Q: What does optB88-vdW//rev-vdW-DF2 give for W(C6H6)2/W(110) (remark: the same calculation in rev-vdW-DF2 missed its lab check on binding energies)?
A: The harmonic ΔG_ads at 300 °C, 10 Pa is -0.30 eV and the harmonic ΔG_ads at 400 °C, 10 Pa is -0.05 eV.

Q: What does HSE give for a N-on-O substitution adjacent to a Cl-on-O substitution in beta-Ga2O3 (charge +1, spin 1/2, on the O site with 3 Ga at a mean 1.91 Å and the O site with 3 Ga at a mean 1.87 Å, about C1 symmetry, nucleus: O with 3 Ga at 1.80 to 1.95 Å, 2.97 Å from the atom with the most spin)?
A: The N_p↑ − N_p↓ in the atom's PAW sphere is 0.016 electrons.

Task: estimate the r²SCAN+rVV10 result for a C atom (bonded to 3 H and Si; one of 2 alike) of intact adsorbed SiMe2Cl2 on bare Ru(0001) slab (coverage 0.99 × 10¹⁴ cm⁻²) (remark: at best metastable, as a reacted form is lower).
Answer: shortest C–H bond length 1.09 Å, maximum bond distance r_max(C–H) 1.10 Å, length of the C–Si bond 1.84 Å and vertical offset Δz from the highest non-H atom of the pre-adsorption surface 3.6 Å

Q: What does HISS give for S on O's site next to a vacancy of O in monoclinic HfO2 [P21/c] (on the O site with 3 Hf neighbours at a mean 2.08 Å and the O site with 3 Hf neighbours at a mean 2.08 Å, net spin 1 μB at charge +3 and 0 μB at charge +2, in a metastable form at charge +2) (remark: it has rearranged away from the named sites; one charge is never the lowest (negative U); such values missed their lab check)?
A: The lattice relaxation energy in charge state +3, starting from the relaxed structure of charge state +2 is 1.13 eV, the S (q = +3, from the q = +2 geometry) is 32, the ħω_eff, charge state q = +3, along the +3/+2 configuration coordinate is 30 meV, the lattice relaxation energy in charge state +2, starting from the relaxed structure of charge state +3 is 1.38 eV, the S (q = +2, from the q = +3 geometry) is 38 and the ħω_eff, charge state q = +2, along the +3/+2 configuration coordinate is 32 meV.

Q: What does r²SCAN-D4/SMD//B3LYP-D4 give for aqueous Si-O scission with F⁻ as the etching species (Si(OSiH3)2Cl-OSiH3 cluster for SiO2) (3 extra explicit H2O, [etchant] = 1 M, associative pathway) (remark: this method missed its lab check)?
A: The ΔG of the adduct intermediate with respect to the separate reactants at 25 °C is 0.7 kJ/mol and the product-complex free energy at 25 °C, referenced to the free reactants is 2.3 kJ/mol.

Task: estimate the HSE06 on r²SCAN+rVV10 geometries result for Al/Mo co-doped tetragonal ZrO2 (P42/nmc) with 12.5% Al and 6.25% Mo on the cation sites (stress-free, Zr26Al4Mo2O64 SQS supercell, one configuration) (remark: the same calculation in r2SCAN+rVV10 missed its lab check; the monoclinic phase is strongly distorted; the tetragonal cell is distorted, and is tetragonal only on average).
Answer: energy relative to the m-phase 13.1 meV per formula unit

Q: What does r²SCAN give for Si_P at the P core of the perfect 60° dislocation in cubic InP [F-43m] (Burgers vector 1/2⟨110⟩, line along ⟨110⟩, glide plane (111), core structure: glide set, with a 5/7 ring and a single period, one defect per 16.7 Å of line) (remark: this method missed its lab check in Si; includes the potential of a charged line, which depends on the cell)?
A: The binding energy to the dislocation, positive if they attract, Fermi level 63% of the way up the gap, charge +1 at the core and -1 in the bulk is 1.23 eV.

Task: estimate the r²SCAN on r²SCAN+rVV10 geometries result for a surface Mo atom (bonded to 10 Mo, and to 2 C of the adsorbate; level with the adsorbate-free surface's top heavy atom) beside intact adsorbed CoCp2 on bare Mo(110) (coverage 0.89 per nm²) (remark: partly dissociated, with a bond stretched by over 18%).
Answer: Bader atomic charge q(Mo) in the electronic ground state 0.22 e and Bader charge on core-ionised Mo, counting the hole's positive charge -0.23 e

Task: estimate the binary-encounter-Bethe (BEB) theory on G0W0 levels//ωB97X-D3(BJ) result for gaseous YCl3(AsH3) (name: (arsine)trichloroyttrium) (remark: not checked against measurements).
Answer: maximum of the total ionization cross section σ_ion(E) for electron collisions 20.0 Å² and electron kinetic energy at the ionisation cross-section peak (E_peak) 65 eV

Q: What does r²SCAN give for an O atom (bonded to 1 Ga and 2 Zn; 2.54 Å from the defect) at an O vacancy with one H 2.2 Å away (charge -1; as H on metal; the missing O was bonded to 3 Ga; the metals nearest to the vacant site are Ga at 1.6 Å, Ga at 1.6 Å, Ga at 2.5 Å, Ga at 3.2 Å and Ga at 3.3 Å) in amorphous In-Ga-Zn-O (In:Ga:Zn = 1:3:2) (remark: not checked against measurements; a learned potential made the glass; metals trap two of the electrons, and in HSE06 such forms are almost never as stable as charge +1; without the cell's charged background, about 0.2 eV higher per unit of positive charge; with the core hole its sign may differ)?
A: The O 1s binding energy shift without final-state effects, relative to the O average in the defect-free film is -0.42 eV and the O 1s binding energy shift without final-state effects, relative to the same atom in the absence of the defect is -0.26 eV.

Q: What does HSE give for O_i near the a-Al2O3/a-SiO2 interface (d = 0.1 Å from interface 2 into a-SiO2, first shell: 1 Al / 1 O (charge +1), 3 Al (charge -2)) (remark: one site in one model; a metastable level; this method missed its lab check)?
A: The 0/-1 CTL referenced to the VBM of amorphous Al2O3 is 1.93 eV, the conduction band minimum of amorphous Al2O3 minus the (0/-1) charge transition level is 3.51 eV, the 0/-1 CTL referenced to the VBM of amorphous SiO2 is 2.41 eV, the conduction band minimum of amorphous SiO2 minus the (0/-1) charge transition level is 5.06 eV, the -1/-2 CTL referenced to the VBM of amorphous Al2O3 is 1.24 eV and the conduction band minimum of amorphous Al2O3 minus the (-1/-2) charge transition level is 4.20 eV.

Q: What does LAK on r²SCAN geometries give for 4H-SiC:Tl (P63mc, 1.56% of C sites, [Tl] = 7.6×10²⁰ cm⁻³) (neutral dopants periodically arranged on hexagonal sites (4 Si neighbors, symmetry 3m), undoped lattice constants from r2SCAN, SOC omitted) (remark: not checked against measurements; another form is close in energy, and other methods may prefer it)?
A: The calculated average energy of the spin-minority Tl p gap state, referenced to the valence-band maximum is 1.80 eV, the calculated E_min − E_VBM of the minority-spin Tl p in-gap band is 1.40 eV, the calculated top of the minority-spin Tl p level in the gap above the valence band edge is 2.19 eV, the filling of the minority-spin Tl p level in the gap is 67 % and the fraction on the thallium atom of the minority-spin Tl p level in the gap is 31 %.

Task: estimate the rev-vdW-DF2 result for Rh(cyclo[CH2CHCHCHCHCH])(MeCp) adsorbed on Rh(100) (remark: this method missed its lab check; a bond is so stretched that an adsorbate may be little more than its pieces).
Answer: reaction energy of formation from solid rhodium, gaseous CH4 and gaseous H2 8.81 eV

Task: estimate the ωB97M-V/C-PCM//B3LYP-D4 result for Si-H bond oxidation of SiH3-H by H2O2 together with F⁻ in water (nonconcerted oxidation, 3 additional explicit H₂O, 1 M preformed etchant complex) (remark: this method missed its lab check).
Answer: ΔG of the reactant complex vs. separated reactants (25 °C) 24.8 kJ/mol, ΔG(separated reactants → TS1) for Si-O formation with 2 H transfers at 25 °C 69.8 kJ/mol, ΔG of the adduct intermediate with respect to the separate reactants at 25 °C 69.0 kJ/mol, ΔG(TS2) vs. separated reactants (O–H formation, Si–H and O–O scission, H transfer, 25 °C) 118.1 kJ/mol and product-complex free energy at 25 °C, referenced to the free reactants -402.3 kJ/mol

Task: estimate the HSE result for interstitial H near the interface of amorphous SiO2 on β-Ga2O3(-201) (0.1 Å into the β-Ga2O3 from interface 2, bonded to 1 O at charge +1, bonded to 1 Ga at charge -1) (remark: one site in one model; one charge is only metastable; the H stays a proton, with its electrons on the stack's own atoms; this method missed its lab check; includes rebonding).
Answer: vertical level above valence band of β-Ga2O3 (charge 0 to +1) 2.43 eV, relaxation energy after the vertical transition from charge 0 to +1 2.97 eV and mass-weighted structural difference between the equilibrium geometries in charge states +1 and 0 6.1 amu^½ Å

Q: What does HSE06+D3(BJ) give for O at an interstitial site near the interface between the WS2 monolayer and its amorphous HfO2 overlayer (0.3 Å into the monolayer WS2 from interface 1, bonded to 3 Hf at charge +1, bonded to 3 Hf at charge -2, Fermi level at the VBM of monolayer WS2, against O2 molecules) (remark: one site in one model; its depth differs with its charge; not checked against measurements)?
A: The E_f (q = -1) is 1.78 eV and the E_f (q = -2) is 2.02 eV.

Task: estimate the r²SCAN result for an O atom (of a hydroxyl; neighbours Zn at 2.01 Å (which has 4 O), Zn at 2.04 Å (4 O), Zn at 2.11 Å (4 O); H at 0.992 Å; 0.99 Å from the defect) at interstitial H (charge -1; as a hydroxyl; nearest metals Zn at 2.4 Å, Ga at 2.4 Å, Zn at 2.5 Å, Zn at 2.7 Å and Zn at 2.7 Å) in amorphous Ga-Zn oxide (Ga:Zn = 1:5) (remark: not checked against measurements; a learned potential made the glass; metals trap two of the electrons, and in HSE06 such forms are almost never as stable as charge +1; includes a lasting rearrangement of the glass; without the cell's charged background, about 0.2 eV higher per unit of positive charge; with the core hole its sign may differ).
Answer: O 1s binding energy shift without final-state effects, relative to the O average in the defect-free film 0.21 eV and O 1s binding energy shift without final-state effects, relative to the same atom in the absence of the defect 0.42 eV

Task: estimate the HSE06 ΔSCF on r²SCAN+rVV10 geometries result for an O atom (in a molecule with no bond to the surface; bonded to H and S; donating an H bond to O) of intact adsorbed MeSO3H on Si(100)-(2×1) slab with one OH at the same end of every dimer in a row and one H at the opposite end (coverage 0.85 × 10¹⁴ cm⁻²) (remark: not checked against measurements; the surface is metastable, as it has a lower form; at best metastable, as a reacted form is lower).
Answer: core-level O 1s binding-energy shift (relative to O bonded to H and S in gaseous MeSO3H) -2.12 eV

Q: What does PBEsol on HSE06 geometries give for a Pt-on-Hf substitution in HfZrO4 [Pc] (polar orthorhombic phase, Hf and Zr in alternate (001) planes, charge +1, spin 1/2, about C1 symmetry, nucleus: O with 1 Pt at 1.92 Å, 1 Zr at 2.38 Å and 1 Hf at 2.43 Å, with the most spin)?
A: The isotropic part of the ¹⁷O hyperfine tensor is -19.0 MHz, the axial component of the ¹⁷O hyperfine tensor, (A∥ − A_iso)/2 is -65.8 MHz, the ¹⁷O quadrupolar coupling constant C_Q is 7.72 MHz and the local spin population from Voronoi analysis is 0.434 electrons.

Task: estimate the r²SCAN+rVV10 with HSE06 band edges result for Mn at an interstitial site in γ-InSe [R3m] (under the most favourable growth conditions for the dopant, Δμ_Mn = -0.68 eV relative to the elemental phase) (remark: not converged with the cell's size; a lower state may be missing; not checked against measurements).
Answer: formation energy at the VBM for charge state +1 0.88 eV

Q: What does transition-state theory on RPBE with PBEsol's prefactor give for one adsorbed Zr atom at a B-type step (triangular, {111}-like step face) on Zr(0001) (remark: the same calculation in r2SCAN+rVV10 missed its lab check on barriers; the program warned about an electronic state; the slab's magnetism may be an artefact; the prefactor is assumed, and may be tenfold off)?
A: The exchange-mediated step-descent rate per path, 25 °C is 9.4e+08 s⁻¹, the exchange-mediated step-descent rate per path, 100 °C is 4e+09 s⁻¹, the exchange-mediated step-descent rate per path, 250 °C is 2.1e+10 s⁻¹ and the exchange-mediated step-descent rate per path, 400 °C is 5.2e+10 s⁻¹.

Task: estimate the GGA-PBEsol result for the band of the symmetric Si-C stretch of CH3 bonded to Si (one mode per cell) at the reacting site after the step SiMe3(NMe2) → SiMe3* + NMe2* on bare copper (110) substrate (A_cell = 1.1 nm²) (remark: the product may have lower forms).
Answer: mean bond length ⟨r⟩ of the stretching bonds 1.891 Å

Q: What does r²SCAN give for a Ga atom (bonded to 4 O; 2.98 Å from the defect) at interstitial H (charge -1; as H on metal; nearest metals In at 1.8 Å, In at 2.0 Å, Ga at 2.7 Å, Ga at 2.9 Å and Ga at 3.0 Å) in amorphous In-Ga oxide (In:Ga = 1:2) (remark: not checked against measurements; a learned potential made the glass; usually not the lowest form at this charge; without the cell's charged background, about 0.2 eV higher per unit of positive charge; with the core hole its sign may differ)?
A: The Ga 1s binding energy shift without final-state effects, relative to the Ga average in the defect-free film is -0.11 eV and the Ga 1s binding energy shift without final-state effects, relative to the same atom in the absence of the defect is 0.10 eV.

Q: What does r²SCAN give for Cl on Se's site next to In on Zn's site in zinc-blende ZnSe [F-43m] (in its lowest form at each charge) (remark: not checked against measurements)?
A: The relaxation volume in charge state 0 is 11.9 Å3, the lowest (most negative or least positive) strain derivative of the formation energy among defect orientations, (001) biaxial tension, q = 0 is -79 meV/%, the upper bound over defect orientations of the formation energy change per unit tensile biaxial strain in the (001) plane, defect charge 0 is 37 meV/%, the minimum ∂E_form/∂ε over orientations, uniaxial tension along [110] with lateral relaxation, charge state 0 is -43 meV/% and the strain derivative of the defect formation energy for uniaxial stress along [110] (tensile strain positive), charge state 0, maximum over defect orientations is 56 meV/%.

Task: estimate the r²SCAN+rVV10 result for Si on Se's site in free-standing monolayer 1T-SnSe2 (remark: one charge is never the lowest in HSE06 (negative U); such values missed their lab check).
Answer: (1-/2-) thermodynamic transition level above the valence band edge 1.80 eV, (1-/2-) thermodynamic transition level below the conduction band edge -0.70 eV and ε(-1/-2) vs. vacuum -4.53 eV

Task: estimate the RPBE on r²SCAN geometries result for Os on P's site in MoP [P-6m2] (rich limits set by the pure elements or spontaneous vacancies, ignoring other compounds) (remark: not checked against measurements).
Answer: dissolution energy of Os from bulk Os (Mo-rich) 3.42 eV and dissolution energy of Os from bulk Os (P-rich) 4.67 eV

Q: What does rev-vdW-DF2 give for the band of the rock of CH3 bonded to Si (the highest in wavenumber of 3 such; 3 modes per cell) at the reacting site before the step O-SiMe3* + SiCl4 → O-SiCl3* + SiMe3Cl (earlier: SiMe3(NMe2) binds at O-H and loses NMe2 as HNMe2) on alpha-cristobalite SiO2 (101) surface carrying 4.9 × 10¹⁴ single silanols/cm² (A_cell = 1.6 nm²) (remark: not checked against measurements)?
A: The I_IR per cell (E ⊥ surface) is 24 km/mol.

Task: estimate the r²SCAN+rVV10 on rev-vdW-DF2 geometries result for an ordered monolayer of the alkyne C10H18 (R-C≡CH → RCC* + ½ H2, R = octyl) on adsorbate-free Ir(111) surface (remark: this kind of calculation missed its lab check).
Answer: surface coverage that minimizes the energy per molecule (out of 3.93, 4.49 and 5.24) 3.93 molecules/nm²

Task: estimate the ωB97M-V//ωB97X-D3(BJ) result for the gas-phase dissociation MoO2Cl2(thf)⁺ (in loosely held pieces) → MoO2Cl2⁺ + THF (thf: tetrahydrofuran) (remark: not checked against measurements).
Answer: ΔE of dissociation at 0 K 2.88 eV

Q: What does HSE06//r²SCAN+rVV10 give for the reaction H(surface) + HBr(g) → Br(surface) + H2(g) on H-capped 4H-SiC(0001) with 3.1 H per nm² swapped for Br (one H on every top Si before exchange) (A = 0.98 nm² per surface cell) (remark: r2SCAN+rVV10 missed its lab check on metals; on the hexagonally stacked one of this polytype's two terraces)?
A: The cumulative average reaction energy up to this coverage, starting from zero is -0.68 eV and the coverage-averaged reaction energy, 1.0 nm⁻² → this coverage is -0.67 eV.

Q: What does r²SCAN give for an O atom (bonded to 2 In and 2 Zn; 3.71 Å from the defect) at an O vacancy holding two H (charge +2; as one H on metal and a hydroxyl; the missing O was bonded to 2 In and 2 Zn; nearest metals Zn at 1.9 Å, In at 2.4 Å, Zn at 2.7 Å, In at 2.7 Å and Zn at 3.1 Å) in amorphous oxide of In and Zn in the atomic ratio 1:2 (remark: such values missed their lab check; a learned potential made the glass)?
A: The ¹⁷O quadrupole coupling constant (C_Q) is 2.76 MHz and the asymmetry parameter η of the electric field gradient tensor is 0.56.

Task: estimate the r²SCAN+rVV10 result for the reaction Zr(acac)3* + F* + Hacac(g) → Zr(acac)4* + HF(g) at a top Zr atom (originally bonded to 6 F) on ZrF4 in amorphous form (A = 1.39 nm² per surface cell) (remark: not checked against measurements; a state may be metastable; crowded by its periodic images; one site of one small amorphous model).
Answer: reaction energy for uptake of the ligand 0.96 eV